Simulation summary

* monoclinic HfO2 (space group No. 14), O_i-W_Hf complex: PBE0 (remark: W_Hf–O_i(-2) is lower with its parts further apart) binding energy (positive if they attract) (W_Hf(0) + O_i(-2) → W_Hf–O_i(-2)) -0.22 eV